- thermal Mo ALD on Mo(111) from cyclopentadienylmolybdenum dicarbonyl nitrosyl followed by NH₃, doses: 10 Pa for 2 s then 100 Pa for 10 s, with 5 s purges: a mean-field microkinetic model on optB88-vdW//rev-vdW-DF2 (worse than guessing on published processes) (remark: this model missed its lab check; the precursor already loosens a ligand as it lands; the model has no sink for the precursor's carbon, so any that stays limits growth; saturation is unsure, as dense layers rebuild the surface; no growth of Mo, with solid MoO2 favoured; that may be false, as this functional puts deposition too far uphill) net Mo growth per cycle (300 °C) 0.00 atoms/nm²
- thermal ALD of MoSi2 on Mo/Si-terminated tetragonal MoSi2(110) from MoF5, then SiH4, doses: 10 Pa for 2 s then 100 Pa for 10 s, with 5 s purges: a mean-field microkinetic model on r²SCAN+rVV10//rev-vdW-DF2 (worse than guessing on published processes) (remark: this model missed its lab check; growth from the precursor alone may be false; some by-products' volatility is assumed; self-limited growth; the amount may depend on the film's assumed reach) net Mo growth per cycle (400 °C) 4.3 atoms/nm², net Si growth per cycle (400 °C) 8.6 atoms/nm²
- three-pulse thermal ALD process for Mo₅Si₃ with MoCl₅ first, Si₂Cl₆ second and H₂ third on Si-terminated Mo₅Si₃(110), doses: 10 Pa for 2 s then 100 Pa for 10 s then 100 Pa for 10 s, with 5 s purges: a mean-field microkinetic model on RPBE//rev-vdW-DF2 (worse than guessing on published processes) (remark: this model missed its lab check; saturation is unsure, as dense layers rebuild the surface; etching; that may be false, as this functional puts deposition too far uphill; etching may be this functional's error) net Mo growth per cycle (400 °C) -0.29 atoms/nm², net Si growth per cycle (400 °C) -0.17 atoms/nm²